DFT results

## bare tetragonal SrTiO3(001), TiO2-ended, ordered monolayer of the amine C10H6F17N (R-NH2 → RNH2*, R = 1H,1H,2H,2H-perfluorodecyl), surface density 1.65 molecules per nm², 1 in each cell
rev-vdW-DF2 results
remark: this kind of calculation missed its lab check
SAM thickness (uncoated surface's top atom to molecules' top atom, H atoms excluded): 8.4 Å